Calculations on the reaction O-AlMeCl* + H2O + H2O → O-AlCl(OH)* + CH4 + H2O (co-reactant's ligand exchange; following O-H* + AlMe2Cl → O-AlMeCl* + CH4; the grafted Al is bonded to one O and one OH of the surface) on SiO2(101) surface (α-cristobalite) bearing 4.9 OH/nm² as single silanols (A = 1.63 nm² per surface cell) with r²SCAN+rVV10 (remark: this method missed its lab check on barriers) yield a transition-state energy relative to the adsorbed state of 0.99 eV, a relative energy of the transition state (zero = separated reactants) of -0.77 eV, a reverse activation energy from the adsorbed products of 1.74 eV and an overall reaction barrier, maximum energy rise from any state to a subsequent state, including product desorption of 1.75 eV.

Calculations on the reaction SiH2Cl2(g) → SiH2Cl* + Cl* (dissociative adsorption; the two halves go to facing atoms of two dimer rows) at whichever two nearby dimer atoms give the lowest path (bare Si and bare Si) on clean Si(001)-2×1, strained by +3.0% in its plane (2.51 nm² cell) with RPBE//r²SCAN+rVV10 (remark: not checked against measurements; a bare dimer is flat rather than buckled in some state; on this stretched face a flat dimer may be lower; the surface has already gained unpaired spins) yield an adsorption energy before reaction (negative if bound) of 0.36 eV.

With rev-vdW-DF2, we obtain for CH3N adsorbed on the Rh (111) facet a net Bader charge of the adsorbate of -0.40 e, a work function change upon adsorption at one adsorbate per 1.01 nm² of -0.55 eV and a highest adsorbate normal-mode frequency (harmonic approximation) of 2993 cm⁻¹.

With r²SCAN+rVV10, we obtain for a free-standing (-101) slab of monoclinic (P21/c) Hf0.5Zr0.5O2 with 8 cation layers (Hf planes alternating with Zr planes, H2O coverage: 5 per 35 Å² cell on each face) (remark: not checked against measurements) a diagonal component of the surface stress tensor along the 5.21 Å cell edge (tension positive) of 1.06 N/m, a surface stress τ transverse to the 5.21 Å unit-cell edge (τ > 0 tensile) of 1.94 N/m and an absolute shear surface stress along the 5.21 Å lattice vector of 0.01 N/m.

Calculations on the reaction CHC* → CH* + C* on Ni/Si-terminated NiSi(010) (axes b < a < c) with harmonic transition-state theory on r²SCAN+rVV10//rev-vdW-DF2 (remark: the same calculation in rev-vdW-DF2 missed its lab check on barriers; the saddle has no imaginary mode on a rigid slab; the barrier may be too low, as DFT didn't follow the whole path) yield a log10 of the rate constant of the forward reaction in s⁻¹ at 200 °C of 4.6, a log10 of the rate constant of the forward reaction in s⁻¹ at 300 °C of 6.0, a log10 of the rate constant of the forward reaction in s⁻¹ at 400 °C of 7.1 and a log10 of the reverse rate constant in s⁻¹ at 300 °C, per site at unit coverages of 2.7.

With LC-ωPBE-D3(BJ)/SMD//B3LYP-D4 with no outer waters, we obtain for the aqueous equilibrium [Ta(O2)2(OH)2(H2O)]⁻ + H2O2 ⇌ [Ta(O2)3(H2O)2]⁻ + H2O (ligand, in any protonation state: peroxide) (remark: not checked against measurements, and ωB97M-V/SMD's mean absolute error on binding constants is 8.1 log units) a log K value for the reaction at 25 °C of -2.1.

Calculations on polar o-ZrO2 with 3.12% of the cations replaced by Ba and 1.56% of the O sites left vacant as compensation ((111) film, in-plane biaxial strain -3%, a single quasi-random Zr31BaO63 configuration, best (lowest) unconstrained path found for reversing P in 32 f.u.) with r²SCAN+rVV10 (remark: not checked against measurements) yield a switching barrier Eb of 17.6 meV per formula unit.

With ωB97X-D3(BJ), we obtain for gaseous TaH2Cl⁻ (quartet, anion of: chlorodihydridotantalum) (remark: a ground state's spin is unsure) a charge on the Ta atom from Hirshfeld population analysis (HPA) of -0.15 e, a Hirshfeld net atomic charge on each hydrogen of -0.24 e, a charge on the Cl atom from Hirshfeld population analysis (HPA) of -0.37 e, a Hirshfeld spin on Ta of 2.80, a Hirshfeld spin density on each hydrogen atom of 0.05 and a Hirshfeld spin on Cl of 0.09.

Calculations on InGaZnO4 (R3m) with Zr on 25% of the Ga sites (3.1×10²¹ cm⁻³) (crystal with Ga and Zn in separate layers, periodic array of neutral dopants, at the undoped r2SCAN lattice, no spin-orbit coupling) with HSE06 on r²SCAN geometries (remark: not checked against measurements) yield a Fermi energy measured from the bottom of the conduction band for rigid filling of the undoped host bands with as many electrons of 2.006 eV and a DOS at the Fermi level in the rigid-band approximation (undoped host, same electron density) of 3.2e+21 per eV per cm³.

Calculations on (La, Li) co-doped rutile TiO2 (1 Ti-site La and 1 interstitial Li in 8 f.u.) (lowest-energy configuration found, relaxed to zero stress, space group P1, ideal rutile axes with a ≤ b, single domain at 0 K and constant strain) with DFT (PBEsol) (remark: the same calculation in r2SCAN+rVV10 missed its lab check; the rutile cell is partly reconstructed; the cell is polar, so this may be a frozen ferroelectric's response; undoped rutile TiO2 comes out much too soft) yield an effective k value along c over ±1 MV/cm of 53.2, a field-induced polarisation along c at 1 MV/cm, stiffer sense of 4.37 μC/cm², a stored energy density U for a 1 MV/cm field in the less polarizable sense of the c axis of 2.13 J/cm³, a ΔPc at 1 MV/cm (E ∥ c, softer sense) of 4.88 μC/cm² and a stored energy density at 1 MV/cm along c (softer field polarity) of 2.49 J/cm³.

Calculations on substitutional molybdenum (Mo_C) in C (Fd-3m) (total magnetization (μB): 0 for q = +2, 1 for q = +1) with HSE06 hybrid DFT yield a (2+/+) charge transition level above the VBM of 0.12 eV and a (2+/+) charge transition level below the CBM of 5.17 eV.

With r²SCAN-D4/SMD//B3LYP-D4, we obtain for the aqueous cleavage of the Si-N bond of Si(NH2)3-N(SiH3)2 (a cluster model of silicon nitride) by water (helped by ethylenediamine) (3 further explicit waters, etchant at 1 mol/L, associative path) (remark: this method missed its lab check; the change with temperature is unreliable; probably overstates the barrier, as another protonated group would leave first; ωB97M-V's Si-N barriers are far below those from measured etch rates) a log10 k (Eyring, per bond, k in s⁻¹, 80 °C, 1 M etchant) of 1.3.